Calculations on SiH$_{3}$SiH$_{2}$ adsorbate on delta-Ni$_{2}$Si(100) indexed with b < a < c, Ni termination, precovered with CH$_{2}$CHCH$_{2}$ at 2.9 nm⁻² (1.05 nm² of surface per periodic cell) with rev-vdW-DF2 (remark: this method missed its lab check on clean surfaces; the layer rearranges into a higher form than its reference, and a lower one may exist; an adsorbate has partly split; a bond is so stretched that an adsorbate may be little more than its pieces) yield an adsorption energy difference from the bare surface (positive if weaker) of 1.11 eV.
With RPBE//rev-vdW-DF2, we obtain for adsorbed SiH$_{3}$SiHSiH$_{3}$ on dmap-precovered (1.9 nm⁻²) Ni/Si-terminated NiSi(111) (1.54 nm² cell, dmap: 1-dimethylamino-2-propoxide) (remark: the same calculation in rev-vdW-DF2 missed its lab check on clean surfaces; the layer has a lower arrangement that the search missed; the clean surface's cell may differ in width) an adsorption energy difference from the bare surface (positive if weaker) of 0.52 eV.
With optB88-vdW//rev-vdW-DF2, we obtain for Rh(C2H4)2(acac) adsorbed on Rh(211) precovered with 1.7 acac per nm² (1.78 nm² cell, acac: acetylacetonate) (remark: the same calculation in rev-vdW-DF2 missed its lab check on clean surfaces; it binds differently on the clean surface) an adsorption energy difference from the bare surface (positive if weaker) of 1.15 eV.
With rev-vdW-DF2, we obtain for Ti(C$_{6}$H$_{6}$)$_{2}$* on Si-terminated C54-TiSi$_{2}$(111) precovered by I* at 5.5 nm⁻² (1.82 nm² of surface per periodic cell) (remark: this method missed its lab check on clean surfaces; it binds differently on the clean surface) an adsorption energy difference from the bare surface (positive if weaker) of -0.12 eV.
With RPBE//rev-vdW-DF2, we obtain for SiCl$_{4}$ adsorbed on a CoSi$_{2}$(111) slab, Si-terminated and precovered with 3.4 EtCp per nm² (1.49 nm² of surface per periodic cell) (remark: the same calculation in rev-vdW-DF2 missed its lab check on clean surfaces; the layer has a lower arrangement that the search missed; the clean surface's cell may differ in width) an adsorption energy difference from the bare surface (positive if weaker) of 0.02 eV.
With rev-vdW-DF2, we obtain for the Rh(CH$_{2}$CHCH$_{2}$)(CO)$_{2}$ adsorbate on the RhAl(110) slab with mixed Al–Rh termination and a pre-existing Al adlayer of 15.8 atoms/nm² (1.01 nm² of surface per periodic cell) (remark: this method missed its lab check on clean surfaces; the surface itself rearranges; it binds differently on the clean surface) an adsorption energy difference from the bare surface (positive if weaker) of 0.93 eV.
With optB88-vdW//rev-vdW-DF2, we obtain for C$_{2}$H$_{5}$/Ru(0001) (methylcyclopentadienyl precoverage 1.9 nm⁻²) (1.59 nm² of surface per periodic cell) (remark: the same calculation in rev-vdW-DF2 missed its lab check on clean surfaces; the clean surface's cell may differ in width) an adsorption energy difference from the bare surface (positive if weaker) of 0.16 eV.
Calculations on Al(N(CH3)2)3 adsorbed on Al/Ni-terminated NiAl(110) precovered with 3.0 (Cp) per nm² (1.64 nm² cell) with r²SCAN+rVV10//rev-vdW-DF2 (remark: the same calculation in rev-vdW-DF2 missed its lab check on clean surfaces; it binds differently on the clean surface) yield an adsorption energy difference from the bare surface (positive if weaker) of 1.86 eV.
Calculations on N2 adsorbed on Ir(111) precovered with 1.9 (MeCp) per nm² (1.61 nm² cell) with r²SCAN+rVV10//rev-vdW-DF2 (remark: the same calculation in rev-vdW-DF2 missed its lab check on clean surfaces; the clean surface's cell may differ in width) yield an adsorption energy difference from the bare surface (positive if weaker) of 0.07 eV.
With optB88-vdW//rev-vdW-DF2, we obtain for SiHCl$_{3}$ on NbSi$_{2}$(10-12) with Si termination and an Br precoverage of 6.5 per nm² (1.53 nm² of surface per periodic cell) (remark: the same calculation in rev-vdW-DF2 missed its lab check on clean surfaces; the surface itself rearranges; an adsorbed state may be short-lived) an adsorption energy difference from the bare surface (positive if weaker) of 0.05 eV.
With r²SCAN+rVV10//rev-vdW-DF2, we obtain for AlH(CH$_{3}$)$_{2}$(ads) on (Al,Sc)-terminated Al$_{3}$Sc(111) with N(CH$_{3}$)$_{2}$(ads) already present at 4.3 nm⁻² (1.16 nm² of surface per periodic cell) (remark: the same calculation in rev-vdW-DF2 missed its lab check on clean surfaces; an adsorbed state may be short-lived; it binds differently on the clean surface) an adsorption energy difference from the bare surface (positive if weaker) of 0.14 eV.
With RPBE//rev-vdW-DF2, we obtain for Ti(CH3)Cl3 adsorbed on Al-terminated Al3Ti(110) precovered with 5.7 C2H5 per nm² (1.4 nm² cell) (remark: the same calculation in rev-vdW-DF2 missed its lab check on clean surfaces; an adsorbed state may be short-lived; it binds differently on the clean surface) an adsorption energy difference from the bare surface (positive if weaker) of 1.14 eV.
Calculations on SiH$_{3}$* on Co/Si-terminated CoSi(100) with 1.9 EtCp/nm² (1.56 nm² of surface per periodic cell) with rev-vdW-DF2 (remark: this method missed its lab check on clean surfaces; the clean surface's cell may differ in width) yield an adsorption energy difference from the bare surface (positive if weaker) of -0.11 eV.
Calculations on SiH$_{3}$CH$_{3}$/C$_{6}$H$_{6}$-covered tetragonal MoSi$_{2}$(112) (Si-terminated, 1.8 C$_{6}$H$_{6}$/nm²) (1.65 nm² of surface per periodic cell) with optB88-vdW//rev-vdW-DF2 (remark: the same calculation in rev-vdW-DF2 missed its lab check on clean surfaces; the clean surface's cell may differ in width) yield an adsorption energy difference from the bare surface (positive if weaker) of -0.15 eV.
Calculations on Si3H8 adsorbed on Si-terminated MnP-type RhSi(011) (axes b < a < c) precovered with 4.4 PF3 per nm² (1.58 nm² of surface per periodic cell) with optB88-vdW//rev-vdW-DF2 (remark: the same calculation in rev-vdW-DF2 missed its lab check on clean surfaces; it may split as it lands; an adsorbed state may be short-lived; it binds differently on the clean surface) yield an adsorption energy difference from the bare surface (positive if weaker) of 0.30 eV.
With rev-vdW-DF2, we obtain for Al(CH$_{3}$)$_{3}$ on the (321) surface of molybdenum precovered with 3.0 (CH$_{3}$)$_{3}$CN species per nm² (1.67 nm² of surface per periodic cell) (remark: this method missed its lab check on clean surfaces; it may split as it lands; an adsorbed state may be short-lived; the layer has a lower arrangement that the search missed; the search may have missed a lower arrangement of the layer; the clean surface's cell may differ in width) an adsorption energy difference from the bare surface (positive if weaker) of 1.34 eV.
Calculations on Cu(dmap)2 adsorbed on Al-terminated θ-CuAl2(001) precovered with 3.8 CH3 per nm² (1.83 nm² cell, dmap: 1-dimethylamino-2-propoxide) with rev-vdW-DF2 (remark: this method missed its lab check on clean surfaces; the surface itself rearranges; the layer rearranges into a higher form than its reference, and a lower one may exist; a pose with a barely broken bond is lower; an adsorbed state may be short-lived; a bond is so stretched that an adsorbate may be little more than its pieces; the search may have missed a lower arrangement of the layer; the clean surface was searched harder than the layer) yield an adsorption energy difference from the bare surface (positive if weaker) of 0.28 eV.
Calculations on CH$_{3}$-precovered (7.4 nm⁻²), Si-terminated Mo$_{3}$Si(110) with adsorbed MoI$_{4}$ (1.35 nm² of surface per periodic cell) with rev-vdW-DF2 (remark: this method missed its lab check on clean surfaces; it may split as it lands; the layer has a lower arrangement that the search missed; it binds differently on the clean surface) yield an adsorption energy difference from the bare surface (positive if weaker) of 3.54 eV.
With r²SCAN+rVV10//rev-vdW-DF2, we obtain for Al(CH3)2Cl adsorbed on Al-terminated γ-TiAl(110) precovered with 4.4 N(CH3)2 per nm² (1.37 nm² cell) (remark: the same calculation in rev-vdW-DF2 missed its lab check on clean surfaces; the slab's lower magnetic state isn't used; it binds differently on the clean surface) an adsorption energy difference from the bare surface (positive if weaker) of 0.92 eV.
Calculations on SiH2CH3 adsorbed on Si-terminated tetragonal WSi2(112) precovered with 4.8 CH3 per nm² (1.24 nm² cell) with RPBE//rev-vdW-DF2 (remark: the same calculation in rev-vdW-DF2 missed its lab check on clean surfaces; the surface itself rearranges; an adsorbed state may be short-lived) yield an adsorption energy difference from the bare surface (positive if weaker) of 1.41 eV.
Calculations on NiCl$_{2}$ on NiSi$_{2}$(111) with Si termination and an I precoverage of 6.1 per nm² (1.15 nm² of surface per periodic cell) with r²SCAN+rVV10//rev-vdW-DF2 (remark: the same calculation in rev-vdW-DF2 missed its lab check on clean surfaces; a bond is so stretched that an adsorbate may be little more than its pieces; it may split as it lands) yield an adsorption energy difference from the bare surface (positive if weaker) of 0.07 eV.
Calculations on Ru(chd)(CO)3 adsorbed on Ru/Si-terminated CsCl-type RuSi(110) precovered with 12.9 Si per nm² (1.7 nm² cell, chd: 1,3-cyclohexadiene) with RPBE//rev-vdW-DF2 (remark: the same calculation in rev-vdW-DF2 missed its lab check on clean surfaces; the clean surface was searched harder than the layer; it binds differently on the clean surface) yield an adsorption energy difference from the bare surface (positive if weaker) of 0.39 eV.
With r²SCAN+rVV10//rev-vdW-DF2, we obtain for Al(CH3)2Cl adsorbed on Al-terminated Al3Ta(110) precovered with 5.7 I per nm² (1.4 nm² cell) (remark: the same calculation in rev-vdW-DF2 missed its lab check on clean surfaces; it binds differently on the clean surface) an adsorption energy difference from the bare surface (positive if weaker) of 0.62 eV.
Calculations on SiH2I adsorbed on Si-terminated IrSi(011) (axes b < a < c) precovered with 2.5 CH2CHCH2 per nm² (1.57 nm² of surface per periodic cell) with optB88-vdW//rev-vdW-DF2 (remark: the same calculation in rev-vdW-DF2 missed its lab check on clean surfaces; an adsorbed state may be short-lived) yield an adsorption energy difference from the bare surface (positive if weaker) of 0.01 eV.
With r²SCAN+rVV10//rev-vdW-DF2, we obtain for CH$_{3}$-precovered (7.9 nm⁻²), Si-terminated TaSi$_{2}$(10-12) with adsorbed SiH$_{2}$I$_{2}$ (1.53 nm² of surface per periodic cell) (remark: the same calculation in rev-vdW-DF2 missed its lab check on clean surfaces; the surface itself rearranges; an adsorbed state may be short-lived; it may split as it lands; the layer has a lower arrangement that the search missed; it binds differently on the clean surface) an adsorption energy difference from the bare surface (positive if weaker) of 0.64 eV.
With RPBE//rev-vdW-DF2, we obtain for PtCl2(CO)2 adsorbed on a PtSi(011) slab (axes b < a < c), Si-terminated and precovered with 15.8 Si per nm² (supercell area of 1.58 nm²) (remark: the same calculation in rev-vdW-DF2 missed its lab check on clean surfaces; the surface itself rearranges; an adsorbed state may be short-lived; a pose with a barely broken bond is lower; it may split as it lands; the search may have missed a lower arrangement of the layer; the clean surface was searched harder than the layer) an adsorption energy difference from the bare surface (positive if weaker) of 0.14 eV.
With optB88-vdW//rev-vdW-DF2, we obtain for AlH3(N(CH3)3) adsorbed on Al-terminated RuAl(100) precovered with 2.5 Me-amd per nm² (1.61 nm² cell, Me-amd: N,N'-dimethylacetamidinate) (remark: the same calculation in rev-vdW-DF2 missed its lab check on clean surfaces; the clean surface's cell may differ in width) an adsorption energy difference from the bare surface (positive if weaker) of 0.40 eV.